Calculated properties

Li2YScSe3S (Pm) by GGA-PBEsol (remark: doubtful) -> mean high-frequency relative permittivity 7.557, zero-frequency electronic refractive index (directional average) 2.749
Zr4TiNbN6 (No. 156) by MS2 (remark: doubtful: it includes the strain energy of another functional's geometry) -> E_form -1.72 eV per atom
Ta2Nb7 (C2/m), +2% biaxial strain in the (100) plane by r²SCAN (remark: doubtful) -> elastic strain energy 4.869 meV per atom
BaMgSbH (P3m1) by GGA-PBEsol -> direction-averaged hole mass mh (harmonic mean) 0.396 mₑ, polycrystalline shear modulus in the Voigt-Reuss-Hill approximation 25.68 GPa, isotropic Young's modulus in the Voigt–Reuss–Hill (VRH) scheme 62.17 GPa, elastic stiffness constant C11 92.16 GPa, elastic stiffness constant C12 31.28 GPa
HfGeS4 (No. 88) by GGA-PBEsol -> lowest Γ-point phonon frequency excluding acoustic modes (imaginary reported as negative) 82.75 cm^-1
YTiGe (P4/nmm) by GGA-PBEsol -> lowest Γ-point phonon frequency excluding acoustic modes (imaginary reported as negative) 109.8 cm^-1
Cd5HgTe6 (P31m) by optB86b-vdW -> direction-averaged hole mass mh (harmonic mean) 0.104 mₑ
Ba2RuInO6 (No. 225), +1.5% biaxial strain in the (111) plane by GGA-PBEsol (remark: not the ground state) -> lowest Γ-point phonon frequency excluding acoustic modes (imaginary reported as negative) -66.97 cm^-1
ZnScAsSe (No. 160) by r²SCAN -> E_form -0.96 eV per atom
infinite-layer LaNiO2 by LDA+U -> electronic density of states near the Fermi level (within about 0.2 eV) 0.116 states/eV per atom, electron spin polarization in an energy window around EF 39.61 %, maximum local spin moment 0.869 μB
Sr2MnO2Cl2 (No. 139), +0.8% uniaxial strain along [001] by MS1 -> magnetization M 0.71 μ_B/atom
Sr2SBr2 (No. 166) by vdW-DF-cx (remark: without LO-TO splitting) -> maximum zone-center phonon frequency (no LO-TO splitting) 232 cm^-1
TiMoGe (No. 25) by r²SCAN (remark: doubtful) -> unscreened plasma energy averaged over polarisation directions 1.796 eV
NaLiCuPS4 (No. 82) by HSEsol -> elastic stiffness constant C44 27.12 GPa, Γ-point frequency of the computational cell's topmost phonon branch 556.9 cm^-1, Hill-averaged Poisson ratio 0.332, polycrystalline longitudinal elastic wave velocity vl 4.879 km/s, transverse sound velocity vt of the polycrystalline aggregate 2.446 km/s, θD from the mean sound velocity 305.2 K
AgCuAl4 (No. 166) by r²SCAN -> phonon contribution to the basal-plane electrical resistivity at 300 K 5.901 uOhm cm, 300 K lattice-scattering resistivity along c 6.415 uOhm cm, electron-phonon coupling parameter 0.335, electronic MFP λe (T = 300 K) 17.73 nm
Ga3AlAsSb3 (No. 25) by SevenNet-0 (machine-learned potential) -> polycrystalline shear modulus in the Voigt-Reuss-Hill approximation 18.21 GPa, isotropic Young's modulus in the Voigt–Reuss–Hill (VRH) scheme 48.27 GPa, Hill-averaged Poisson ratio 0.325, empirically predicted hardness HV 2.750 GPa, polycrystalline longitudinal elastic wave velocity vl 3.762 km/s, transverse sound velocity vt of the polycrystalline aggregate 1.915 km/s